DFT results

When RbLiOsCl$_{6}$ (space group P312, No. 149) is calculated with r2SCAN+rVV10, the Os magnetic moment is 1.20 μB and the Cl magnetic moment is 0.05 μB.
When Zr$_{3}$CBiN (space group P$\bar{3}$m1, No. 164) is calculated with DFT (r2SCAN), the average Bader charge of Zr is 1.69 e, the average Bader charge of C is -2.13 e, the average Bader charge of Bi is -0.95 e and the average Bader charge of N is -1.98 e.
We ran DFT (r2SCAN) on EuY$_{2}$S$_{4}$ (space group Pnma, No. 62) and found that its magnetic polarization J is 0.48 T and its spin polarization P at the Fermi energy is 86 %.
We ran DFT (r2SCAN) on Ti$_{5}$Fe$_{4}$Ag (space group P4/mmm, No. 123) and found that its ρλ along the worst axis is 229 ×10⁻¹⁶ Ω m².